Q: What does r2SCAN+U give for BiCuO(AsO₄) in P1̄, #2?
A: The magnetic moment is 0.0 μB per atom.

Task: estimate the DFT-r2SCAN result for leningradite (PbCu₃V₂O₈Cl₂).
Answer: magnetic moment 0.0 μB per atom